HSE06 on r²SCAN geometries predicts that a Ga atom (with a share of the trapped electrons; neighbours O at 1.89, 1.95 and 1.96 Å; nearest metal Ga at 2.42 Å; 3.6 Å from the defect) at interstitial H (charge -1; as a hydroxyl; nearest metals Ga at 2.6 Å, Ga at 2.6 Å, Ga at 2.8 Å, Ga at 2.9 Å and Ga at 3.1 Å) in amorphous Ga₂O₃ (remark: such values missed their lab check; a learned potential made the glass; metals trap two of the electrons, and in HSE06 such forms are almost never as stable as charge +1; includes a lasting rearrangement of the glass) has a ⁷¹Ga quadrupole coupling constant (C_Q) of -27.4 MHz and an electric field gradient asymmetry parameter of 0.36.
r²SCAN predicts that a Ga atom (bonded to 4 O; 3.18 Å from the defect) at interstitial H (charge -1; as a hydroxyl; nearest metals Zn at 2.1 Å, Ga at 2.3 Å, Ga at 2.5 Å, In at 2.9 Å and In at 3.2 Å) in a-InGaZnO₄ (cooling rate 270 K/ps) (remark: such values missed their lab check; a learned potential made the glass; metals trap two of the electrons, and in HSE06 such forms are almost never as stable as charge +1; includes a lasting rearrangement of the glass) has a ⁷¹Ga quadrupole coupling constant (C_Q) of 20.6 MHz and an electric field gradient asymmetry parameter of 0.41.
HSE06 on r²SCAN geometries gives a Ga atom (bonded to 5 O; 2.74 Å from the defect) at an O vacancy holding one H (charge -1; as H on metal; the missing O was bonded to 1 In and 2 Ga; nearest metals Ga at 1.6 Å, Ga at 2.2 Å, In at 2.5 Å, Ga at 2.7 Å and Ga at 3.5 Å) in amorphous mixed oxide of indium, gallium and zinc in the atomic proportions 2:3:1 (remark: such values missed their lab check; a learned potential made the glass; it may ionize in a larger cell; metals trap two of the electrons, and in HSE06 such forms are almost never as stable as charge +1) a ⁷¹Ga quadrupole coupling constant (C_Q) of 10.7 MHz.
r²SCAN predicts that a Ga atom (bonded to 5 O and 1 H; to 5 O without the defect; 1.96 Å from the defect) at an O vacancy holding two H (charge 0; as two H on metals; the missing O was bonded to 1 Ga and 3 Zn; nearest metals Zn at 1.7 Å, Zn at 1.9 Å, Zn at 1.9 Å, Ga at 2.4 Å and In at 3.5 Å) in amorphous mixed oxide of indium, gallium and zinc in the atomic proportions 1:2:1 (remark: such values missed their lab check; a learned potential made the glass; includes a lasting rearrangement of the glass) has a ⁷¹Ga quadrupole coupling constant (C_Q) of 23.0 MHz and an electric field gradient asymmetry parameter of 0.44.